Calculations on a vacuum-separated HfO2 (001) slab containing 6 cation layers and constructed from the monoclinic structure (space group P21/c) (2×1 cell, bare, 1 Zr_Hf per 53 Å² cell, dopants in the second cation layer) with LDA on r2SCAN+rVV10 geometries (remark: the same calculation in r2SCAN+rVV10 missed its lab check) yield a segregation energy from the film's middle (negative if favorable) of -0.024 eV per Zr.